Calculated properties

* wurtzite GaN (P63mc), Mn on Ga's site next to a vacancy of N, charge +1, spin 2, about Cs symmetry, nucleus: Ga with 3 N at 1.93 to 1.95 Å, 3.26 Å from the atom with the most spin, mean of 2 alike: hybrid DFT (HSE06) quadrupole coupling eQVzz/h of ⁶⁹Ga 41.7 MHz, field-gradient asymmetry η 0.15, net spin on the atom (in its Voronoi cell) 0.021 electrons, net s spin on the atom (in its PAW sphere) 0.003 electrons, net p spin on the atom (in its PAW sphere) 0.006 electrons, net d spin on the atom (in its PAW sphere) 0.001 electrons